When AlCoFe$_{2}$Sc$_{2}$ (C2/m) (+2% biaxial strain in the (100) plane) is calculated with PBEsol+DMFT, the largest lasting moment of a d shell in the paramagnet is 1.186 μB, the largest instantaneous moment of a d shell is 2.053 μB and the mass enhancement of the quasiparticles is 2.472. We ran PBEsol+DMFT on MnP-type PdGe (Pnma) and found that its largest lasting moment of a d shell in the paramagnet is 0.000 μB, its largest instantaneous moment of a d shell is 0.778 μB and its mass enhancement of the quasiparticles is 1.016. We ran PBEsol+DMFT on Fe4Pd3Ni (I4/mmm) (+0.8% biaxial strain in the (001) plane) and found that its largest lasting moment of a d shell in the paramagnet is 2.615 μB and its largest instantaneous moment of a d shell is 2.811 μB. When Al4NbC5 (I4/m) is calculated with PBEsol+DMFT, the largest lasting moment of a d shell in the paramagnet is 0.064 μB, the largest instantaneous moment of a d shell is 1.599 μB and the mass enhancement of the quasiparticles is 1.003. When Al$_{4}$Pt$_{2}$V (R-3m) is calculated with PBEsol+DMFT (remark: not the ground state), the largest lasting moment of a d shell in the paramagnet is 2.500 μB and the largest instantaneous moment of a d shell is 2.915 μB. When Ti2InN (P63/mmc) is calculated with PBEsol+DMFT, the largest lasting moment of a d shell in the paramagnet is 0.103 μB, the largest instantaneous moment of a d shell is 1.562 μB and the mass enhancement of the quasiparticles is 1.209. When Sn$_{2}$NbS$_{2}$Se$_{4}$ (P3m1) is calculated with PBEsol+DMFT, the largest lasting moment of a d shell in the paramagnet is 0.342 μB, the largest instantaneous moment of a d shell is 1.705 μB and the mass enhancement of the quasiparticles is 1.171. We ran PBEsol+DMFT on NiIr$_{5}$ (Cmmm) and found that its largest lasting moment of a d shell in the paramagnet is 0.184 μB, its largest instantaneous moment of a d shell is 1.075 μB and its mass enhancement of the quasiparticles is 1.127. When Ti2O3 (Ia-3) (on the lattice of Mn2O3) is calculated with PBEsol+DMFT, the largest lasting moment of a d shell in the paramagnet is 0.628 μB, the largest instantaneous moment of a d shell is 1.381 μB and the mass enhancement of the quasiparticles is 2.209. We ran PBEsol+DMFT on RhMgSi$_{2}$ (P2$_{1}$/m) and found that its largest lasting moment of a d shell in the paramagnet is 0.025 μB, its largest instantaneous moment of a d shell is 1.099 μB and its mass enhancement of the quasiparticles is 1.026. When NiNb$_{2}$As (P2$_{1}$/m) is calculated with PBEsol+DMFT, the largest lasting moment of a d shell in the paramagnet is 0.113 μB, the largest instantaneous moment of a d shell is 1.735 μB and the mass enhancement of the quasiparticles is 1.197. We ran PBEsol+DMFT on Ni3Fe2Co2 (Imm2) and found that its largest lasting moment of a d shell in the paramagnet is 2.177 μB and its largest instantaneous moment of a d shell is 2.556 μB.